EAM (force field) predicts that Ti2CuAl [P4/mmm] (remark: doubtful: it relaxed to a cell whose proportions differ from the given one's by over 8%; without LO-TO splitting) has a highest-frequency Γ mode without LO–TO splitting of 312 cm⁻¹.